## TaPNCl$_{7}$ (P2$_{1}$/c)
r²SCAN + spin-orbit coupling results
valence spin splitting: 0.00 meV
valence spin splitting coefficient α: 0.00 eV Å
conduction spin splitting: 0.00 meV
conduction spin splitting coefficient α: 0.00 eV Å

## Ni$_{5}$PtAl$_{6}$ (Cmmm)
r2SCAN results
elastic constant (C11): 316 GPa
elastic constant (C12): 67.5 GPa
elastic constant (C13): 159 GPa
elastic constant (C22): 318 GPa
elastic constant (C23): 158 GPa
elastic constant (C33): 225 GPa

## KY(SeO$_{4}$)$_{2}$ (C2/m)
HSE06 results
calculated band gap: 6.1 eV

## SrB4Se7 (Pmn21)
r²SCAN shifted to the HSE06 gap results
refractive index at long wavelengths: 2.60
electronic permittivity: 6.75
refractive index at 589 nm: 2.74
birefringence at long wavelengths: 0.044
birefringence at 589 nm: 0.057
Abbe number: 15

## ZnMn$_{4}$N$_{3}$ (P6$_{3}$/mmc)
r2SCAN results
field gradient Vzz (Zn): -5.79 ×10²¹ V/m²
field gradient's asymmetry (Zn): 0.04
quadrupole coupling size (Zn): 17.1 MHz
highest NQR line (Zn): 5.12 MHz

## Zn$_{2}$FeSbO$_{6}$ (R3), 121Sb Mössbauer spectrum
r2SCAN results
isomer shift against InSb (Sb): 7.75 mm/s
quadrupole coupling (Sb): -0.33 mm/s
field gradient Vzz (Sb): 0.75 ×10²¹ V/m²
field gradient's asymmetry (Sb): 0.02

## CsIr$_{2}$As$_{2}$ (I4/mmm)
r2SCAN results
mean Bader charge (Cs): 0.74 e
mean Bader charge (Ir): -0.36 e
mean Bader charge (As): -0.01 e

## bixbyite nickel(III) oxide
r²SCAN+U results
states at the Fermi level per eV per atom of its element (Ni 3d): 0.22
states at the Fermi level per eV per atom of its element (O 2p): 0.30